{"formula": "Zn2SnO4 (P4122) doped with 3.1×10^21 cm^-3 Ta on Zn sites (12.5% substitution)", "case": "r2SCAN cell dimensions of the dopant-free crystal, periodic neutral dopants on 6-coordinate sites with O ligands, local point group 1, spin-orbit effects excluded", "xc": "TASK on r2SCAN geometries", "remark": "not checked against measurements; its carriers are neither clearly free nor bound", "average energy of the spin-minority Ta d-derived level within the conduction band, referenced to the valence-band maximum [eV]": 6.04, "lowest energy of the minority-spin Ta d-like level lying in the conduction band, measured from the valence-band maximum [eV]": 5.26, "upper edge of the minority-spin Ta d resonance in the conduction band relative to the VBM [eV]": 6.85, "occupancy of the minority-spin Ta d level in the conduction band [%]": 0.0, "share on Ta of the minority-spin Ta d level in the conduction band [%]": 48}